Fe3Ni (Immm, No. 71) (at a pressure of 2 GPa) was studied in r²SCAN, where its density of states within about 0.2 eV of the Fermi level equals 0.716 states/eV per atom, its mean Fermi velocity equals 3.622 10⁵ m/s, its spin polarisation near the Fermi level equals -62.86 % and its largest spin moment on one atom equals 2.861 μB.
MnAl (Pm-3m, No. 221) (-0.75% uniaxial strain parallel to [111]) was studied in PBEsol, where its density of states within about 0.2 eV of the Fermi level equals 1.050 states/eV per atom, its mean Fermi velocity equals 2.652 10⁵ m/s, its spin polarisation near the Fermi level equals -83.42 %, its largest spin moment on one atom equals 1.845 μB, its energy relative to the unstrained cell equals 0.646 meV/atom and its uniaxial stress, positive in tension equals -2.103 GPa. Measurements on unstrained MnAl (τ, P4/mmm) find an ordered moment of 1.94 μB (for Mn).
TaCu2 (I4/mmm, No. 139) was studied in optB88-vdW, where its density of states within about 0.2 eV of the Fermi level equals 0.802 states/eV per atom and its mean Fermi velocity equals 5.346 10⁵ m/s.
Within mBEEF, CaSc2Pt3 (P4/mmm, No. 123) (-1.5% uniaxial strain parallel to [001]) is found to have a density of states within about 0.2 eV of the Fermi level of 0.537 states/eV per atom.
Within r²SCAN, BaSrPt2Ge6 (Amm2) (remark: doubtful) is found to have a density of states within about 0.2 eV of the Fermi level of 0.315 states/eV per atom.
Ir2Pt (P-3m1, No. 164) was studied in HSE06, where its density of states within about 0.2 eV of the Fermi level equals 0.801 states/eV per atom and its mean Fermi velocity equals 6.655 10⁵ m/s.
Within GW (G0W0@PBE), 2H-TaS2 (P63/mmc) is found to have a density of states within about 0.2 eV of the Fermi level of 0.733 states/eV per atom.
Within mTASK, AuIn2Bi (R3m, No. 160) (keeping the AgIn2Bi lattice) is found to have a density of states within about 0.2 eV of the Fermi level of 0.340 states/eV per atom and a mean Fermi velocity of 10.66 10⁵ m/s.
Within OFR2, BaZrAs2 (P6_3/mmc, No. 194) is found to have a density of states within about 0.2 eV of the Fermi level of 0.178 states/eV per atom.
Ir5NiGe4 (Pm, No. 6) was studied in HSE06, where its density of states within about 0.2 eV of the Fermi level equals 0.501 states/eV per atom.
Within r²SCAN, Pd4Ag5 (C2/m, No. 12) (ε_biax = +0.75% in the (001) plane) is found to have a density of states within about 0.2 eV of the Fermi level of 0.311 states/eV per atom, an energy relative to the unstrained cell of 0.905 meV/atom and a mean in-plane stress, positive in tension of 1.194 GPa.
B2 MnPd (ε_biax = -1% in the (111) plane) was studied in r2SCAN+SOC (remark: not the ground state), where its density of states within about 0.2 eV of the Fermi level equals 0.505 states/eV per atom, its largest spin moment on one atom equals 4.088 μB and its largest orbital moment on one atom, in size equals 0.025 μB. Experimentally, unstrained MnPd (P4/mmm) has an ordered moment of 4.4 μB (for Mn, neutron diffraction).
A15 Ta3Sn (uniaxial ε_[111] = +3%, ε⊥ = 0) was studied in PBEsol, where its density of states within about 0.2 eV of the Fermi level equals 1.097 states/eV per atom, its energy relative to the unstrained cell equals 10.34 meV/atom and its uniaxial stress, positive in tension equals 5.673 GPa.
NiAgRu6 (P2/m) was studied in PBEsol, where its density of states within about 0.2 eV of the Fermi level equals 0.967 states/eV per atom, its shear modulus (Hill average) equals 147.5 GPa, its Young's modulus (Hill average) equals 376.0 GPa, its Poisson's ratio (Hill average) equals 0.275, its longitudinal speed of sound in a polycrystal equals 6.309 km/s and its transverse speed of sound in a polycrystal equals 3.516 km/s.
Mo2Si (I4/mcm) was studied in vdW-DF-cx, where its density of states within about 0.2 eV of the Fermi level equals 0.756 states/eV per atom.
SnGe2Si2 (Imm2, No. 44) (+3% uniaxial strain parallel to [100]) was studied in PBEsol, where its density of states within about 0.2 eV of the Fermi level equals 0.051 states/eV per atom, its energy relative to the unstrained cell equals 6.865 meV/atom and its uniaxial stress, positive in tension equals 3.098 GPa.